Computed values

1. RuOCl2 (Immm, orthorhombic): r2SCAN+rVV10 average electron effective mass 0.48 m0
2. Tl2PdBr3Cl (Amm2, orthorhombic): r2SCAN+rVV10 average electron effective mass 0.74 m0
3. C15H15NO3 (P2_1, monoclinic): r2SCAN+rVV10 average electron effective mass 15.00 m0
4. Cs3TlHg2Br8 (P-3m1, trigonal): r2SCAN+rVV10 average electron effective mass 0.52 m0
5. CrOCl (chromium(III) oxychloride) (Pmmn, orthorhombic): r2SCAN+U+rVV10 average electron effective mass 1.90 m0
6. NaBaSb (P-62m, hexagonal): r2SCAN+rVV10 average electron effective mass 0.37 m0
7. PdIBr (P2_1/c, monoclinic): r2SCAN+rVV10 average electron effective mass 0.75 m0
8. MnTaO4 (P-1, triclinic): r2SCAN+U average electron effective mass 2.50 m0
9. FrMoBr6 (C2/c, monoclinic): r2SCAN+U+rVV10 average electron effective mass 1.90 m0
10. UO2F2 (uranyl difluoride) (R-3m, rhombohedral): r2SCAN+rVV10 average electron effective mass 49.00 m0
11. Tl3Dy3PaS8 (R-3m, rhombohedral): r2SCAN+rVV10 average electron effective mass 1.50 m0
12. Fr5AgSb2 (R-3m, rhombohedral): r2SCAN+rVV10 average electron effective mass 0.16 m0
13. RbCrUO6(OH)·H2O (P2_1/c, monoclinic): r2SCAN meta-GGA average electron effective mass 7.30 m0
14. In2SiO5 (Pnnm): r2SCAN meta-GGA average electron effective mass 0.36 m0
15. BiHgI (C2/m, monoclinic): r2SCAN+rVV10 average electron effective mass 0.12 m0
16. Rb2FeCrF6 (I4/mmm): r2SCAN+U average electron effective mass 3.50 m0